Calculated properties

the reaction Ru(tmm)(CO)3* → Ru(CH2C(CH)CH2)(CO)3* + H* on Ru(0001) precovered with 3.1 tmm per nm², 1.59 nm² cell, tmm: trimethylenemethane | harmonic transition-state theory on rev-vdW-DF2 (remark: this method missed its lab check on clean surfaces' barriers; may be too fast, as any rise to the separated fragments isn't counted) | log10 of the forward rate constant in s⁻¹ at 200 °C: 1.4 | log10 of the forward rate constant in s⁻¹ at 300 °C: 2.9 | log10 of the forward rate constant in s⁻¹ at 400 °C: 4.0 | common logarithm of the reaction probability per surface collision from the gas phase at 300 °C, layer blocking not included: -10.4
elementary step CH2CCH2* + * → CH2CCH* + H* on Mo(111) | harmonic transition-state theory on rev-vdW-DF2 (remark: this method missed its lab check on barriers) | log10 of the forward rate constant in s⁻¹ at 200 °C: 11.6 | log10 of the forward rate constant in s⁻¹ at 300 °C: 11.8 | log10 of the forward rate constant in s⁻¹ at 400 °C: 11.9 | lg(k_rev/s⁻¹) at 300 °C, site-normalised, unit coverages: 3.7 | reactive sticking coefficient at 300 °C (log10): 0.0